[DFT-HSE06] Hf5Ru4Co (space group P4/mmm), (101)-oriented surface, 12.5 Å thick: workfunction = 3.46 eV
[DFT-PBEsol] Ba2Ir3O8 (space group C2/m), (110)-oriented surface, 5.6 Å thick: workfunction = 3.29 eV
[r2SCAN+rVV10] Ni2CuSb (space group Fm-3m), (110) surface, 10.4 Å film: workfunction = 4.74 eV
[HSE03] Ta3WRu2, (101) thin film, approximately 9 Å thick, {310} in cubic notation, with platinum replacing the outermost ruthenium: workfunction = 4.67 eV
[DFT-r2SCAN] Ba3Au4 (space group Immm), (100)-oriented surface, 10.9 Å thick: workfunction = 2.89 eV
[DFT-r2SCAN] AlB2-type MgB2, (10-11)-oriented surface, 10.6 Å thick: workfunction = 3.52 eV
[DFT-r2SCAN] NbSn3S8 (space group P2/m), 2D slab, 2 ML: workfunction = 5.80 eV
[DFT-PBEsol] Ta3MoN4 (space group P2/m), (110)-oriented surface, 5.0 Å thick: workfunction = 4.65 eV
[DFT-PBEsol] PtV2Te6 (space group C2/m), 2D slab, 1L: workfunction = 4.78 eV
[HSE12s] LaZrTe3 (space group C2/m), (001)-oriented surface, 9.4 Å thick: workfunction = 4.56 eV
[DFT-HSE06] HfPt2Cu, (100) film, about 8 Å thick ({110} on the underlying tetragonal axes), with Zn for the outermost Cu: workfunction = 4.51 eV
[HSE03] Au2InSn, (11-20) film, about 8 Å thick (on the ordered crystal's own axes), with Ag for the outermost In: workfunction = 4.45 eV